Calculated properties

Formula; Symmetry; Case; Functional; Remark; Result
elementary step CH3C(C)C(CH)CH3* + * → CH3C(C)C(C)CH3* + H* on Ru(10-11); -; -; optB88-vdW//rev-vdW-DF2; not checked against measurements; reaction energy (each species adsorbed separately) -0.46 eV
4H-silicon carbide; P63mc; Al replacing C (AlC), in its lowest form at each charge; r²SCAN; "the same atoms are lower as another defect; not checked against measurements"; "lowest principal value of the elastic dipole (positive if it expands the crystal) (charge 0) 18.9 eV; middle principal value of the elastic dipole (positive if it expands the crystal) (charge 0) 29.2 eV; highest principal value of the elastic dipole (positive if it expands the crystal) (charge 0) 31.3 eV"
α-cristobalite SiO2(101) with 4.9 single silanols per nm²; -; "reaction O-SiH(NMe2)2* + N2O → O-Si(NMe2)2(OH)* + N2 (oxidant's insertion; following O-H* + SiH(NMe2)3 → O-SiH(NMe2)2* + HNMe2; the grafted Si is bonded to one O of the surface), 1.63 nm² cell"; r2SCAN+rVV10; -; "length of the new Si-O bond in the product 1.68 Å; length of the new H-O bond in the product 0.96 Å"
InGaZnO4 quenched into the amorphous state at 270 K ps⁻¹; -; "In atom (bonded to 5 O and 1 H; to 5 O without the defect; 1.91 Å from the defect) at an O vacancy holding one H (charge -1; as H on metal; the missing O was bonded to 2 In and 2 Zn; nearest metals Zn at 1.9 Å, In at 2.0 Å, In at 2.5 Å, Zn at 2.8 Å and In at 3.5 Å)"; HSE06 on r2SCAN geometries; "such values missed their lab check, which had only other elements; a learned potential made the glass; metals trap two of the electrons, and in HSE06 such forms are almost never as stable as charge +1; includes a lasting rearrangement of the glass"; quadrupole coupling C_Q of ¹¹⁵In 244 MHz
gaseous NbBr4; -; name: niobium tetrabromide; binary-encounter-Bethe (BEB) theory on Hartree-Fock orbitals with an ωB97M-V threshold; "not checked against measurements; its ionization threshold is unsure; Hartree-Fock's electronic state may differ from DFT's"; "electron-impact ionization rate coefficient (Maxwellian electrons, kT = 2 eV) 5.4e-16 m³/s; electron-impact ionization rate coefficient (Maxwellian electrons, kT = 3 eV) 4.4e-15 m³/s; electron-impact ionization rate coefficient (Maxwellian electrons, kT = 5 eV) 2.9e-14 m³/s; electron-impact ionization rate coefficient (Maxwellian electrons, kT = 10 eV) 1.4e-13 m³/s"
H2SO4-facilitated splitting of the Si–N linkage of Si(NH2)3-N(SiH3)2 (a molecular model of silicon nitride) by water in aqueous media; -; 3 further explicit waters, etchant at 1 mol/L, its parts already together, associative path; ωB97M-V/C-PCM//B3LYP-D4; this method missed its lab check; "Gibbs energy of the reactant complex relative to the separated reactants (25 °C) -19.3 kJ/mol; Gibbs energy of the first transition state relative to the separated reactants (Si-O forms, 25 °C) -12.8 kJ/mol; Gibbs energy of the first intermediate relative to the separated reactants (adduct, 25 °C) -26.7 kJ/mol; Gibbs energy of the second intermediate relative to the separated reactants (adduct, 25 °C) -96.0 kJ/mol; Gibbs energy of the third transition state relative to the separated reactants (H transfer, 25 °C) -38.4 kJ/mol; Gibbs energy of the third intermediate relative to the separated reactants (adduct, 25 °C) -38.8 kJ/mol"
amorphous InGaZnO_x (In/Ga/Zn molar ratio 5/1/3); -; "O atom (neighbours Zn at 2.01 Å (which has 4 O), In at 2.12 Å (3 O), In at 2.16 Å (5 O), In at 2.34 Å (6 O); 2.65 Å from the defect) at an O vacancy holding two H (charge 0; as two H on metals; the missing O was bonded to 3 In and 1 Ga; nearest metals Ga at 1.9 Å, In at 2.3 Å, In at 2.3 Å, In at 2.4 Å and In at 3.5 Å)"; r²SCAN; "such values missed their lab check; a learned potential made the glass"; "quadrupole coupling C_Q of ¹⁷O 3.27 MHz; field-gradient asymmetry η 0.03"
epitaxial Al0.25Ga0.75N on GaN(0001) with no misfit strain relaxation; -; "interstitial H (charge -1; 5.4 Å into the Al0.25Ga0.75N from the interface at the N face (000-1) of GaN; nearest its centre are H at 0.0 Å, Ga at 1.8 Å and Ga at 1.8 Å) in a stack"; PBEsol on HSE06 geometries; "atoms' shifts narrowly missed their lab check; one small model of the interface; the alloy is an ordered stand-in"; "initial-state Ga 2p binding-energy shift caused by the defect (mean over 3 atoms 1.8 Å from the defect's centre) -0.65 eV; initial-state N 1s binding-energy shift caused by the defect (mean over 3 atoms 2.4 Å from the defect's centre, the lower in value of 2 sorts there) -0.78 eV; initial-state N 1s binding-energy shift caused by the defect (mean over 3 atoms 2.4 Å from the defect's centre, the higher in value of 2 sorts there) -0.52 eV; initial-state Ga 2p binding-energy shift caused by the defect (mean over 3 atoms 2.6 Å from the defect's centre) -0.31 eV; initial-state Ga 2p binding-energy shift caused by the defect (mean over 3 atoms 3.7 Å from the defect's centre) -0.39 eV; initial-state Al 2p binding-energy shift caused by the defect (one atom 3.8 Å from the defect's centre) -0.47 eV"
amorphous Si3N4 with surface densities of 4.3 NH2 and 4.3 NH per nm²; -; reaction N-H* + Si(nPr)Cl3 → N-Si(nPr)Cl2* + HCl (Si(nPr)Cl3 = trichloro(propyl)silane), 1.16 nm² cell, gas at 10 Pa; transition-state theory on r2SCAN+rVV10; "this method missed its lab check on sticking probabilities; its edge-sharing tetrahedra may be unusually reactive; one patch of a glass that a learned potential made; the slab has a lower form"; "Arrhenius activation energy of the reaction from the adsorbed state (250 °C) 0.55 eV; log10 of the prefactor of the reaction from the adsorbed state in s⁻¹ (250 °C) 10.5; log10 of the rate constant of the reaction from the adsorbed state in s⁻¹ (250 °C) 5.2; log10 of the reverse rate constant in s⁻¹ (250 °C) 8.5; log10 of the reaction probability per collision (250 °C) -6.8"
cubic copper (Cu); Fm-3m; freestanding 0.88-nm-thick (110)-oriented thin film, 7 atomic layers; r²SCAN; -; density of states at the Fermi level 0.292 states/(eV atom)
dissociative electron attachment to gas-phase IrH2Cl2 yielding Cl⁻ and IrH2Cl; -; -; PBE0-D3(BJ)//ωB97X-D3(BJ); not checked against measurements; thermochemical threshold energy at 0 K 0.00 eV
isolated system of one neutral germanium atom and one neutral krypton atom; -; lowest electronic state found, relative to the separate atoms; scalar-relativistic CCSD(T); not checked against measurements; "interaction energy (2.4 Å apart) 0.631 eV; interaction energy (2.6 Å apart) 0.240 eV; interaction energy (2.8 Å apart) 0.059 eV"
a vacancy of O at the 180° domain wall on (110) in polar orthorhombic (Pca21) Hf0.5Zr0.5O2; -; with the tetragonal pattern reversed and the polar layers in register, cations ordered in planes that alternate along c, charge +2, defect at (0.25, 0.75, 0.25) of the non-polar parent's cell, 3-fold O site, one defect per 74 Å² of wall, wall moving with oxygen crossing the cation plane; r2SCAN+rVV10; "not checked against measurements; depends on the cell's width"; barrier for the same area of wall without the defect 0.245 eV
gas-phase ion-pair formation e⁻ + SiF4(NMe3) → SiF3(NMe3)⁺ + F⁻ + e⁻; -; -; PBE0-D3(BJ)//ωB97X-D3(BJ); not checked against measurements; thermochemical threshold energy at 0 K 8.25 eV
gas-phase dissociative electron attachment e⁻ + SiMe(OMe) → SiMe + OCH3⁻; -; -; ωB97M-V//ωB97X-D3(BJ); not checked against measurements; thermochemical threshold energy at 0 K 3.28 eV
single Ti atom on freestanding pristine monolayer 1T-TiS2; -; where it lands; r2SCAN+rVV10; -; "Bader charge of Ti 1.49 e; shortest Ti-S distance 2.25 Å; shortest Ti-Ti distance 3.14 Å"
wurtzite AlN doped with Zr (6.25% of cation sites), charge-compensated by cation vacancies (2.08% of cation sites); -; (0001) film at +1% biaxial strain, one quasi-random Al44Zr3N48 cell; r2SCAN+rVV10; this method missed its lab check; "optical permittivity perpendicular to c 4.47; optical permittivity along c 4.68"
oxygen interstitial defect in a-In-Ga-O, In/Ga = 1/1; -; at a site where it rests at charge 0 as a peroxide ion, with O bonded to Ga at 1.91 Å, In at 2.34 Å, and O bonded to In at 2.13 Å, In at 2.28 Å, Fermi level at the conduction band minimum, against ½O2; DD-PBE0; "a learned potential made the glass; not checked against measurements, and a related check on crystals missed; a single hole may be bound too weakly; one site in one model; includes a lasting rearrangement of the glass"; formation energy (charge -1) -0.35 eV
gaseous NbOCl2⁻; -; triplet, anion of: dichlorooxoniobium; ωB97X-D3(BJ); a ground state's spin is unsure; zero-point energy 0.124 eV
conversion of adsorbed Al(C2H5)3 and adsorbed RuCl4 into adsorbed Al(C2H5)3Cl and adsorbed RuCl3 on Al-terminated RuAl(100); -; -; harmonic transition-state theory on r2SCAN+rVV10//rev-vdW-DF2; "the same calculation in rev-vdW-DF2 missed its lab check on barriers; a pose with a barely broken bond is lower; a bond is so stretched that an adsorbate may be little more than its pieces; close to its periodic image, so may depend on the cell's size; only an estimate, as no saddle converged"; log10 of the backward rate constant in s⁻¹ (300 °C, per site at unit coverages) 9.3
gas-phase dissociative electron attachment e⁻ + NHiPr → MeCH=NH + CH3⁻; -; parent molecule: isopropylaminyl radical; B2GP-PLYP-D3(BJ)//ωB97X-D3(BJ); not checked against measurements; thermochemical threshold energy at 0 K 0.68 eV
cubic rhodium aluminide (RhAl); Pm-3m; freestanding 0.84-nm-thick (110)-oriented thin film, 4 atomic layers, 300 K, current along [001]; PBEsol + non-self-consistent spin-orbit coupling on rescaled r2SCAN geometries; not checked against measurements; "ballistic conductance per width (Fermi level shifted by -0.2 eV) 7.80 G₀/nm; ballistic conductance per width (Fermi level shifted by -0.1 eV) 7.96 G₀/nm; ballistic conductance per width (Fermi level shifted by +0.1 eV) 7.70 G₀/nm; ballistic conductance per width (Fermi level shifted by +0.2 eV) 7.68 G₀/nm"
Re substituting for Mo at the Σ3 (111)[1-10] symmetric tilt grain boundary in bcc Mo; -; one Re atom per 0.17 nm² of boundary, pulled along its normal at 0 K with the lateral lattice held, 30-site bicrystal 4.5 Å across at its narrowest with boundaries 14 Å apart; r²SCAN; "not checked against measurements; usually a few % past an instability"; ideal tensile strength (the highest normal stress) 37.7 GPa
the aqueous cleavage of the Si-N bond of Si(NH2)2(OH)-NHSiH3 (a cluster model of silicon nitride) by NH2O⁻; -; 3 further explicit waters, etchant at 1 mol/L, associative path; ωB97M-V/C-PCM//B3LYP-D4; this method missed its lab check; "Gibbs energy of the reactant complex relative to the separated reactants (25 °C) -14.0 kJ/mol; Gibbs energy of the first transition state relative to the separated reactants (Si-O forms, 25 °C) 36.6 kJ/mol; Gibbs energy of the first intermediate relative to the separated reactants (adduct, 25 °C) 14.1 kJ/mol; Gibbs energy of the second transition state relative to the separated reactants (H transfer, 25 °C) 51.0 kJ/mol; Gibbs energy of the second intermediate relative to the separated reactants (adduct, 25 °C) 46.4 kJ/mol; Gibbs energy of the product complex relative to the separated reactants (25 °C) -26.1 kJ/mol"